Computed values

| Compound | Case | Functional | Remark | Result |
|---|---|---|---|---|
| clean (10-10) facet of AlN | etch step *NH2 + *NH → *N + NH3(g) (NH3 forming from NH2 and a neighbouring NH; once the site has reacted with 3 HBr), 0.93 nm² surface cell | rev-vdW-DF2//r2SCAN+rVV10 | not checked against measurements; the initial surface may have a lower form | reaction barrier height 2.94 eV; reverse barrier from the adsorbed products 0.26 eV |
| F on O's site in amorphous Ga-Zn oxide (Ga:Zn = 1:5) | at an O site originally bonded to Zn at 1.93 Å, Zn at 1.95 Å, Zn at 1.95 Å, Zn at 2.02 Å | HISS | a learned potential made the glass; not checked against measurements; one site in one model | Fermi level, counted upwards from the conduction band minimum, at which the ion takes two electrons and parts into a neutral O vacancy and a distant ion (charge +1) -0.32 eV |
| initially bare Co(0001), after adsorbing 6.3 H per nm² | reaction 1/2 H2(g) → H(surface), 0.63 nm² cell | RPBE//r2SCAN+rVV10 | r2SCAN+rVV10 missed its lab check | mean reaction energy between zero coverage and this coverage -0.39 eV; avg. reaction energy, initial coverage 4.8 nm⁻², final coverage as stated -0.44 eV |
| SiO2/Si0.75Ge0.25(001) strained to Si | Ge atom (bonded to 3 Si at 2.42 to 2.58 Å; 2.0 Å from the defect's centre; 6.3 Å into the Si0.75Ge0.25 from the interface) at a Ge vacancy (charge 0; 7.7 Å into the Si0.75Ge0.25 from the interface) in a stack | HSE06 | one small model of the interface; the alloy is an ordered stand-in | germanium partial atomic charge (IAO scheme, ground state) -0.06 e |